Simulation summary

## reduced-density amorphous InGaZnO₄ (ρ = 5.53 g cm⁻³), O atom (bonded to 1 In, 1 Ga and 1 Zn; 2.75 Å from the defect) at interstitial H (charge +1; as a hydroxyl; nearest metals In at 2.6 Å, Ga at 2.6 Å, In at 3.0 Å, Ga at 3.0 Å and Zn at 3.5 Å)
HSE06 on r2SCAN geometries results
remark: such values missed their lab check; a learned potential made the glass; includes a lasting rearrangement of the glass
¹⁷O NMR quadrupolar coupling parameter C_Q: 5.19 MHz

## amorphous oxide with a metal composition of In:Ga:Zn = 4:1:1, O atom (bonded to 2 In and 1 Ga at 1.86 to 2.10 Å), pristine structure from quench run 3
LAK on r2SCAN geometries results
remark: such values missed their lab check; a learned potential made the glass
¹⁷O NMR quadrupolar coupling parameter C_Q: 4.18 MHz

## amorphous oxide with a metal composition of In:Ga:Zn = 3:1:1, O atom (bonded to 1 In, 1 Ga and 2 Zn; 3.01 Å from the defect) at interstitial H (charge -1; as a hydroxyl; nearest metals Zn at 2.3 Å, Zn at 2.5 Å, In at 2.5 Å, In at 2.8 Å and Ga at 3.0 Å)
HSE06 on r2SCAN geometries results
remark: such values missed their lab check; a learned potential made the glass; metals trap two of the electrons, and in HSE06 such forms are almost never as stable as charge +1; includes a lasting rearrangement of the glass
¹⁷O NMR quadrupolar coupling parameter C_Q: -3.02 MHz

## amorphous In-Ga-Zn oxide (In:Ga:Zn = 2:1:2), O atom (bonded to 2 In, 1 Ga and 1 Zn; to 1 In, 1 Ga and 1 Zn without the defect; 3.16 Å from the defect) at interstitial H (charge -1; as a hydroxyl; nearest metals Zn at 2.5 Å, In at 2.7 Å, Ga at 2.7 Å, Ga at 2.9 Å and Ga at 3.0 Å)
HSE06 on r2SCAN geometries results
remark: such values missed their lab check; a learned potential made the glass; it may ionize in a larger cell; metals trap two of the electrons, and in HSE06 such forms are almost never as stable as charge +1; includes a lasting rearrangement of the glass
¹⁷O NMR quadrupolar coupling parameter C_Q: -3.01 MHz

## amorphous oxide with a metal composition of In:Ga:Zn = 1:2:1, O atom (bonded to 2 Ga and 1 Zn at 1.85 to 2.00 Å), pristine structure from quench run 2
DFT-r2SCAN results
remark: such values missed their lab check; a learned potential made the glass
¹⁷O NMR quadrupolar coupling parameter C_Q: 6.25 MHz
quadrupolar asymmetry parameter η_Q: 0.48

## a-In-Zn-O (cation ratio In:Zn = 1:3), O atom (bonded to 2 In and 2 Zn; 2.89 Å from the defect) at an O vacancy (charge 0; the missing O was bonded to 1 In and 3 Zn; nearest metals Zn at 1.7 Å, Zn at 1.8 Å, In at 2.0 Å, Zn at 2.4 Å and In at 3.3 Å)
DFT-r2SCAN results
remark: such values missed their lab check; a learned potential made the glass
¹⁷O NMR quadrupolar coupling parameter C_Q: -1.80 MHz
quadrupolar asymmetry parameter η_Q: 0.24

## amorphous oxide with a metal composition of In:Ga:Zn = 1:3:2, O atom (bonded to 1 In, 1 Ga and 2 Zn; 2.75 Å from the defect) at interstitial H (charge -1; as a hydroxyl; nearest metals Zn at 2.4 Å, Zn at 2.5 Å, Zn at 2.8 Å, In at 2.9 Å and Ga at 2.9 Å)
HSE06 on r2SCAN geometries results
remark: such values missed their lab check; a learned potential made the glass; metals trap two of the electrons, and in HSE06 such forms are almost never as stable as charge +1
¹⁷O NMR quadrupolar coupling parameter C_Q: -2.77 MHz

## amorphous oxide with a metal composition of In:Ga:Zn = 2:2:1, O atom (bonded to 1 In, 2 Ga and 1 Zn at 1.88 to 2.34 Å), pristine structure from quench run 3
LAK on r2SCAN geometries results
remark: such values missed their lab check; a learned potential made the glass
¹⁷O NMR quadrupolar coupling parameter C_Q: 3.45 MHz

## amorphous oxide with a metal composition of In:Ga:Zn = 4:2:3, O atom (bonded to 1 In, 1 Ga and 1 Zn; to 2 In and 1 Ga without the defect; 3.79 Å from the defect) at an O vacancy (charge +2; the missing O was bonded to 2 In, 1 Ga and 1 Zn; nearest metals In at 2.0 Å, Zn at 2.3 Å, Ga at 2.3 Å, In at 2.7 Å and In at 3.4 Å)
DFT-r2SCAN results
remark: such values missed their lab check; a learned potential made the glass; the structure isn't a minimum in HSE06
¹⁷O NMR quadrupolar coupling parameter C_Q: -3.30 MHz
quadrupolar asymmetry parameter η_Q: 0.36

## amorphous oxide with a metal composition of In:Ga:Zn = 3:2:1, O atom (bonded to 3 Ga at 1.86 to 1.88 Å), pristine structure from quench run 2
HSE06 on r2SCAN geometries results
remark: such values missed their lab check; a learned potential made the glass
¹⁷O NMR quadrupolar coupling parameter C_Q: 4.35 MHz

## amorphous In-Ga oxide (In:Ga = 2:1), O atom (bonded to 2 In and 1 Ga at 1.81 to 2.14 Å), defect-free, quenched sample 2
DFT-r2SCAN results
remark: such values missed their lab check; a learned potential made the glass
¹⁷O NMR quadrupolar coupling parameter C_Q: 5.84 MHz
quadrupolar asymmetry parameter η_Q: 0.57

## amorphous oxide with a metal composition of In:Ga:Zn = 5:1:6, O atom (bonded to 3 In and 1 Zn; to 2 In and 1 Zn without the defect; 3.42 Å from the defect) at an O vacancy holding one H (charge -1; as H on metal; the missing O was bonded to 2 In and 2 Zn; nearest metals Zn at 2.0 Å, Zn at 2.1 Å, In at 2.1 Å, In at 2.3 Å and In at 3.7 Å)
HSE06 on r2SCAN geometries results
remark: such values missed their lab check; a learned potential made the glass; metals trap two of the electrons, and in HSE06 such forms are almost never as stable as charge +1; includes a lasting rearrangement of the glass
¹⁷O NMR quadrupolar coupling parameter C_Q: 1.98 MHz

## a-Ga-Zn-O (cation ratio Ga:Zn = 5:1), O atom (bonded to 3 Ga at 1.80 to 1.97 Å), pristine structure from quench run 1
r2SCAN with semicore states results
remark: such values missed their lab check; a learned potential made the glass
¹⁷O NMR quadrupolar coupling parameter C_Q: 3.24 MHz

## amorphous oxide with a metal composition of In:Ga:Zn = 3:1:2, O atom (bonded to 1 In, 1 Ga and 1 Zn at 1.87 to 2.16 Å), pristine structure from quench run 6
HSE06 on r2SCAN geometries results
remark: such values missed their lab check; a learned potential made the glass
¹⁷O NMR quadrupolar coupling parameter C_Q: 3.18 MHz

## amorphous oxide with a metal composition of In:Ga:Zn = 2:1:1, O atom (bonded to 2 In, 1 Ga and 1 Zn; to 2 In and 1 Ga without the defect; 3.02 Å from the defect) at interstitial H (charge +1; as a hydroxyl; nearest metals Zn at 2.3 Å, Zn at 2.3 Å, In at 2.6 Å, Ga at 2.8 Å and In at 3.0 Å)
HSE06 on r2SCAN geometries results
remark: such values missed their lab check; a learned potential made the glass
¹⁷O NMR quadrupolar coupling parameter C_Q: 3.42 MHz

## amorphous In-Ga oxide (In:Ga = 1:1), O atom (bonded to 3 In and 1 Ga; to 2 In and 1 Ga without the defect; 3.25 Å from the defect) at interstitial H (charge -1; as a hydroxyl; nearest metals In at 2.6 Å, In at 2.7 Å, Ga at 2.8 Å, In at 2.8 Å and In at 3.0 Å)
DFT-r2SCAN results
remark: such values missed their lab check; a learned potential made the glass; the structure isn't a minimum in HSE06; metals trap two of the electrons, and in HSE06 such forms are almost never as stable as charge +1; includes a lasting rearrangement of the glass
¹⁷O NMR quadrupolar coupling parameter C_Q: -2.11 MHz
quadrupolar asymmetry parameter η_Q: 0.68

## amorphous oxide with a metal composition of In:Ga:Zn = 1:1:2, O atom (bonded to 2 Ga and 1 Zn; 3.21 Å from the defect) at an O vacancy (charge +2; the missing O was bonded to 2 In and 2 Zn; nearest metals Zn at 1.7 Å, In at 2.6 Å, Ga at 3.0 Å, Zn at 3.1 Å and Zn at 3.2 Å)
LAK on r2SCAN geometries results
remark: such values missed their lab check; a learned potential made the glass; includes a lasting rearrangement of the glass
¹⁷O NMR quadrupolar coupling parameter C_Q: 4.55 MHz

## amorphous oxide with a metal composition of In:Ga:Zn = 1:1:4, O atom (bonded to 2 In and 2 Zn; 3.02 Å from the defect) at interstitial H (charge -1; as a hydroxyl; nearest metals Zn at 2.4 Å, Zn at 2.4 Å, Ga at 3.1 Å, In at 3.4 Å and Ga at 3.4 Å)
LAK on r2SCAN geometries results
remark: such values missed their lab check; a learned potential made the glass; metals trap two of the electrons, and in HSE06 such forms are almost never as stable as charge +1
¹⁷O NMR quadrupolar coupling parameter C_Q: -2.86 MHz

## a-In-Zn-O (cation ratio In:Zn = 1:1), O atom (neighbours Zn at 1.94 Å (which has 3 O), Zn at 2.03 Å (4 O), Zn at 2.04 Å (4 O), In at 2.10 Å (5 O); 1.7 Å from the defect) at an O vacancy (charge +2; the missing O was bonded to 1 In and 3 Zn; nearest metals Zn at 2.0 Å, Zn at 2.2 Å, Zn at 2.5 Å, In at 2.6 Å and Zn at 3.4 Å)
HSE06 on r2SCAN geometries results
remark: such values missed their lab check; a learned potential made the glass
¹⁷O NMR quadrupolar coupling parameter C_Q: -2.40 MHz
quadrupolar asymmetry parameter η_Q: 0.57

## a-In-Ga-O (cation ratio In:Ga = 1:2), O atom (bonded to 2 In and 2 Ga; 3.70 Å from the defect) at interstitial H (charge -1; as a hydroxyl; nearest metals Ga at 2.5 Å, In at 2.6 Å, Ga at 2.7 Å, In at 2.7 Å and In at 3.5 Å)
HSE06 on r2SCAN geometries results
remark: such values missed their lab check; a learned potential made the glass; metals trap two of the electrons, and in HSE06 such forms are almost never as stable as charge +1; includes a lasting rearrangement of the glass
¹⁷O NMR quadrupolar coupling parameter C_Q: 2.98 MHz

## amorphous In-Ga-Zn oxide (In:Ga:Zn = 5:1:3), O atom (bonded to 2 In, 1 Ga and 1 Zn; 3.98 Å from the defect) at interstitial H (charge -1; as a hydroxyl; nearest metals Zn at 2.3 Å, Zn at 2.6 Å, Zn at 2.6 Å, In at 2.7 Å and Ga at 3.0 Å)
HSE06 on r2SCAN geometries results
remark: such values missed their lab check; a learned potential made the glass; it may ionize in a larger cell; metals trap two of the electrons, and in HSE06 such forms are almost never as stable as charge +1; the sign means little, as η is near 1
¹⁷O NMR quadrupolar coupling parameter C_Q: 2.36 MHz

## amorphous oxide with a metal composition of In:Ga:Zn = 1:3:6, O atom (bonded to 1 Ga and 3 Zn; 2.85 Å from the defect) at interstitial H (charge -1; as a hydroxyl; nearest metals Zn at 2.5 Å, Ga at 2.5 Å, In at 2.6 Å, Zn at 2.6 Å and Zn at 2.9 Å)
HSE06 on r2SCAN geometries results
remark: such values missed their lab check; a learned potential made the glass; metals trap two of the electrons, and in HSE06 such forms are almost never as stable as charge +1; includes a lasting rearrangement of the glass
¹⁷O NMR quadrupolar coupling parameter C_Q: -3.00 MHz